DFT results

At the DFT-PBE level, a two-dimensional structure of MoS$_{2}$ shows an ionization potential (IP) of 5.9 eV.
At the PW91+SOC level, a two-dimensional structure of Zn$_{2}$PCl (constrained to the Zn$_{2}$PBr lattice) (remark: doubtful) shows an ionization potential (IP) of 4.2 eV.
At the PBE0@PBE level, a two-dimensional structure of CdBrI (remark: doubtful) shows an ionization potential (IP) of 7.4 eV.
According to DFT-PBEsol, a sheet of ScGe2SbS5 (-2% biaxial strain in its plane) (remark: doubtful) has an ionization potential (IP) of 6.3 eV.